According to r2SCAN, Sr4Pt (space group Pm-3m) has an electrons per atom (filled shells, Pt 5d) of 9.6 and a band centre from the Fermi level (filled shells, Pt 5d) of -2.83 eV.